[DFT-r2SCAN] Y2CO (R-3m) (remark: doubtful): density of states within about 0.2 eV of the Fermi level = 0.043 states/eV per atom
[RPBE] rhombohedral Bi, (11-20) facet, 11.4 Å thin film (remark: doubtful): density of states within about 0.2 eV of the Fermi level = 0.121 states/eV per atom